When B2SeS (R-3m, no. 166) is calculated with DFT-HSE06, the calculated band gap is 2.81 eV.

When Mg2Zr6Pt (P-62m, no. 189) is calculated with DFT-r2SCAN, the mass density is 6.64 g/cm^3, the energy above the convex hull of competing phases is 88 meV per atom, the E_coh per atom is 5.01 eV/atom and the electronic density of states at the Fermi level N(EF) is 1.21 per eV per atom.

We ran a learned potential, which relaxed it where DFT didn't on Ba2SrV2O8 (P21/m) and found that its relaxed volume (MLIP only) is 14.94 Å³ per atom, its formation energy (MLIP relaxation, no DFT) is -3.095 eV/atom and its distance to the convex hull for the structure optimised solely with a machine-learnt potential is 3 meV per atom.

When SmZnGe (P6_3/mmc, no. 194) is calculated with DFT-PBE (remark: 4f moments left out), the net magnetic moment μ is 0.00 Bohr magnetons per atom.

We ran G0W0 from r2SCAN on CsDyZnSe3 (Cmcm, no. 63) (remark: 4f levels left out) and found that its smallest direct quasiparticle gap from G0W0 on top of r2SCAN is 3.81 eV and its Eg,dir − Eg (G0W0 on r2SCAN) is 0.01 eV.

When Ag2CdO4 (Pbcm, no. 57) is calculated with DFT-r2SCAN, the mass density is 7.35 g/cm^3, the energy above the convex hull of competing phases is 35 meV per atom and the E_coh per atom is 3.01 eV/atom.

We ran r2SCANh on Ra2SnO4 (I4/mmm, no. 139) and found that its average volume per atom is 17.3 Å³ per atom.

We ran r2SCAN+U on CuFeO3 (R-3, no. 148) and found that its theoretical specific capacity for lithium insertion is 78 mAh/g and its average lithium insertion voltage is 2.51 V.

When Lu3IrAu2In3 (P-62m, no. 189) (NM calculation) is calculated with DFT-r2SCAN, the rigidity modulus is 41 GPa and the tensile modulus is 110 GPa.

We ran DFT-r2SCAN on GdCrIr4 (Cmmm, no. 65) and found that its net magnetic moment μ is 0.58 Bohr magnetons per atom.

When HoAu2Si2 (I4/mmm, no. 139) is calculated with DFT-PBEsol, the formation energy from the elements is -0.62 eV/atom.

We ran r2SCAN+rVV10 on (NH4)2S4 (C2) and found that its average volume per atom is 13.0 Å³ per atom.